compound & symmetry & method & result \\
\hline
Rb3Ce(PO4)2 & P-3m1 & r2SCAN+U shifted to the HSE06 gap & static refractive index n(0) 1.58; electronic contribution to the dielectric constant 2.51; RI at 589 nm 1.59; long-wavelength Δn 0.004; birefringence (λ = 589 nm) 0.004; Abbe no. 77 \\
Ag1 Ca1 In1 & #62 & r²SCAN & nearest-neighbour Ag–In distance 2.83 Å; nearest-neighbour Ca–Ag distance 3.21 Å \\
C20H15AuN2Sn & #15 & r2SCAN+rVV10 shifted to the HSE06 gap & threshold energy for direct absorption of 1 per micrometer 4.96 eV; calculated blueshift of the absorption onset from the bandgap 0.11 eV; threshold energy for direct absorption of 10 per micrometer 5.19 eV; direct-transition absorption coefficient α(589 nm) 0.00 per μm; ideal PCE at 0.5 μm absorber thickness (direct transitions only) 0.0 % \\
CeIr3B2 & P6/mmm & r²SCAN & K_0 259 GPa \\
Cl4 Ge1 Mn1 & #12 & HSE & calculated E_gap 4.0 eV \\
Cu2 Ga1 S3 & #9 & r²SCAN & stiffness coefficient c44 23.5 GPa; stiffness coefficient c55 29.2 GPa; stiffness coefficient c66 38.2 GPa; stiffness coefficient c15 12.6 GPa; stiffness coefficient c25 -13.3 GPa; stiffness coefficient c35 -1.1 GPa \\
Al7 Ga4 Zn1 & #164 & r²SCAN & number of electrons in occupied 3d states per Zn atom 9.9; centroid of the occupied Zn 3d PDOS (E_F = 0) -7.95 eV; number of electrons in occupied 4s states per Ga atom 1.2; centroid of the occupied Ga 4s PDOS (E_F = 0) -5.58 eV; number of electrons in occupied 4p states per Ga atom 2.0; centroid of the occupied Ga 4p PDOS (E_F = 0) -4.62 eV \\
ordered Na2Ba0.25Sr0.75 & #156 & r²SCAN & unscreened Drude ħω_p 3.13 eV; minimum unscreened plasma energy over polarizations 2.43 eV; energy of the lowest plasmon mode 6.33 eV; negative of the ratio of the real to the imaginary part of the permittivity at 633 nm 3.2; fraction of incident sunlight absorbed by an opaque specimen 18 %; visible transmittance T_vis at a film thickness of 10 nm 72 % \\
C12H10B2N2O2 & #14 & r2SCAN+rVV10 & bulk-to-shear modulus ratio 2.48; longitudinal speed of sound 3.95 km s⁻¹; speed of sound (transverse waves) 2.02 km s⁻¹; Debye-averaged speed of sound 2.27 km s⁻¹; Θ_D 319 K; κ_ph,min 0.99 W/m·K \\
Ba2 Cu1 Pd3 Sb4 & #115 & r²SCAN & reflectivity (450 nm) 34 %; reflectivity (550 nm) 30 %; reflectivity (633 nm) 49 %; reflectivity (650 nm) 50 % \\
Ag5 F5 S1 & #12 & r²SCAN & L* (CIELAB colour) 64; a* value 0.00; yellowness (b*) 42; CIE 1976 a,b chroma 42 \\
Sc4Ni5Al & P4/mmm & r²SCAN & C_abs/V of a small sphere in water (400–700 nm) 20 μm²/μm³; C_abs/V of a small sphere in water (700–1350 nm) 8.9 μm²/μm³ \\